According to r2SCAN, the (210) surface plane of Sc3Ni2 (space group P4/mbm, #127) (no spin) has a surface energy of 1.41 J/m2. According to r2SCAN+rVV10, the (100) surface of Ba3ZnON2 (space group P4/mmm) has a surface energy of 0.68 J/m2. According to r2SCAN, the (211) surface plane of Sc4Rh7Ge6 (space group Im-3m, #229) has a surface energy of 1.78 J/m2. According to LDA, the (100) surface plane of ZrTaN2 (space group P4/mmm, #123) has a surface energy of 2.38 J/m2. At the r2SCAN level, the (10-11) surface plane of hexagonal BaFeO3 shows a surface energy of 0.94 J/m2. At the r2SCAN level, the (-211) surface plane of Bi3Cu4InW8O32 (space group P-1, #2) shows a surface energy of 0.48 J/m2. At the r2SCAN+U level, the (023) surface of BaMn2Fe4O11 (space group Cc) (remark: may be polar) shows a surface energy of 1.35 J/m2. According to r2SCAN, the (11-20) surface plane of Li3Ag3Sn2 (space group R3m, #160) has a surface energy of 0.71 J/m2. According to r2SCAN, the (101) surface plane of Hg-1201 (Ba2CuHgO4) (space group P4/mmm, #123) has a surface energy of 0.67 J/m2. At the r2SCAN level, the (11-1) surface plane of NaInGe2O6 (space group C2/c, #15) shows a surface energy of 0.96 J/m2. At the r2SCAN+U level, the (100) surface plane of Ca2Mn3O8 (space group C2/m, #12) shows a surface energy of 1.12 J/m2. According to r2SCAN, the (010) surface plane of Mg4Ga8Sn4AsN15 (space group Cm, #8) has a surface energy of 1.57 J/m2. According to r2SCAN+rVV10, the (100) surface plane of ZnAuB4C16N16 (space group C2/m, #12) has a surface energy of 0.29 J/m2. According to r2SCAN+rVV10, the (11-1) surface plane of Hg2InBi5 (space group Cm, #8) (remark: perhaps lowered by a distortion) has a surface energy of 0.43 J/m2. At the r2SCAN+rVV10 level, the (11-20) surface plane of K6CdO4 (space group P63mc, #186) shows a surface energy of 0.44 J/m2. According to r2SCAN+rVV10, the (111) surface of Bi3Se2Br (space group Cmmm) has a surface energy of 0.11 J/m2.